PBE+D3 gives ordered Cd0.5Hg0.5Te [P-4m2] a bulk modulus B of 39 GPa. GGA-PBE predicts that a neutral Ga-on-Al antisite (GaAl) (site 3 of 3) in ordered Ga0.625Al0.375As [P3m1] (48-atom supercell) has a computed maximum bandgap in the neighbourhood of the Fermi energy of 0.515 eV and a computed highest occupied to lowest unoccupied eigenvalue gap of 0.515 eV. PBE+D3(BJ) predicts that an Al atom occupying a vanadium lattice site (Al_V) in titanium vanadium sulfide (TiVS4) [P-3m1] (-2.4% (0001) epitaxial strain, dopant fraction 1/4) has an electronic density of states near the Fermi level (within about 0.4 eV) of 0.395 states/eV per atom, an electron spin polarization in an energy window around EF of 10.02 % and a highest spin moment of any atom of 0.176 μB. GGA-PBEsol predicts that ruthenium cobalt silicide (RuCoSi2) [P2_1] has a magnetic moment of 0.19 μB per atom. DFT-LDA predicts that intermetallic ZrV2 [I4_1/amd] (with -1.2% equibiaxial strain applied parallel to (001)) has an electronic density of states near the Fermi level (within about 0.4 eV) of 1.737 states/eV per atom. GGA-PBEsol predicts that a (10-11) film of Mg3Cd (about 7 Å thick, with Hg for the outermost Cd) has an average nearest-neighbor distance of 2.933 Å, a vertical height h between the lowest and highest atoms of 6.779 Å and a nearest-neighbour separation between a substitutional atom and the host film of 2.885 Å. WC gives C54-TiSi2 an electronic density of states near the Fermi level (within about 0.2 eV) of 0.362 states/eV per atom. MACE-MPA-0 (machine-learned potential) gives lanthanum yttrium lutetium oxide (LaY2LuO6) [Cm] a ΔHf of -3.64 eV per atom. GGA-PBE predicts that indium aluminum gallium arsenide (In9AlGa2As12) [Cm] has a cell volume per atom of 28.2 A^3/atom. r²SCAN predicts that an In atom occupying a Zn lattice site (InZn) in scandium zinc aluminum oxide (ScZnAlO4) [R3m] (biaxially strained by -3% in the ordered crystal's own (0001) plane, 1 out of 4) (remark: doubtful) has a net spin magnetic moment per cell of 0.124 μB and a highest spin moment of any atom of 0.012 μB. Experimentally, the (110) surface of InP (F-43m) has a surface energy of 0.86 J/m² ((110) face, fracture surface energy). r²SCAN gives zinc-blende InP (110) [F-43m] (4.2 Å thick film) an E_surf of 0.59 J m-2. r²SCAN gives MgCd4Se3Te2 [Cm] a computed maximum bandgap in the neighbourhood of the Fermi energy of 1.192 eV and a computed highest occupied to lowest unoccupied eigenvalue gap of 1.192 eV. DFT-LDA gives ordered NiPt2Ge0.5Si2.5 [Pm] (remark: doubtful: it includes the strain energy of another functional's geometry) a ΔHf of -0.53 eV per atom. MS2 predicts that AgAlTe2 [Fdd2] has an effective mass of electrons of 0.13 mₑ. r²SCAN gives a N atom occupying a P lattice site (NP) (site 5 of 6) in indium gallium phosphide (InGa5P6) [P1] (1 out of 12) a unit-cell edge length a of 3.850 Å, a lattice constant b of 6.680 Å, a c lattice constant of 10.20 Å, an average distance from the dopant site to its 4 nearest neighbors of 2.119 Å and a per-atom volume change ΔV/V0 of -4.138 %. When the (111) surface of SrF2 (Fm-3m) is measured, the surface energy is 0.356 J/m² (single crystal, (111) face, cleavage). GGA-PBEsol gives cubic SrF2 (111) [Fm-3m] (9.9 Å thick film) an E_surf of 0.38 J m-2.